First-principles data

formula & system & method & ionization potential [eV] \\
\hline
ScTeCl & two-dimensional (2D) nanosheet, constrained to the GaTeCl lattice & rSCAN & 7.51 \\